First-principles data

r2SCAN run on Cu3MnTe2S2 in Cmm2, no. 35 finished: mean Bader charge (Cu) = 0.40 e, mean Bader charge (Mn) = 0.94 e, mean Bader charge (Te) = -0.30 e, mean Bader charge (S) = -0.77 e
r2SCAN run on ZrTaRu2 in P4/mmm, no. 123 finished: mean Bader charge (Zr) = 1.57 e, mean Bader charge (Ta) = 1.09 e, mean Bader charge (Ru) = -1.33 e